Simulation summary

* wurtzite gallium(III) nitride [#186], Hg$_{Ga}$, charge 0, spin 1/2, about Cs symmetry, nucleus: Ga with 4 N at 1.93 to 1.94 Å, 1.94 Å from the atom with the most spin, mean of 2 alike: PBEsol on HSE06 geometries quadrupole coupling eQVzz/h of ⁶⁹Ga 8.46 MHz, net spin on the atom (in its Voronoi cell) 0.000 electrons